First-principles data

Ti3Co in Imm2 | HSE06 | computed band gap Eg 0.0 eV; vs expt.: Ti3Co (phase not stated): band gap 0 eV (a metal, no gap)
tetragonal uranium(IV) silicate in I41/a, No. 88 | LDA (VWN) | maximum site-projected spin moment 1.738 Bohr magnetons